compound, space group, system, method, theoretical band-gap energy [eV]
BiF2Cl, -, "(001)-cut slab, about 14 Å thick (on the ordered crystal's own axes), with Br for the outermost F", HSE, 4.0
TiNi2CuAl2, Amm2, "(010) surface, 6.3 Å film", HSE, 0.0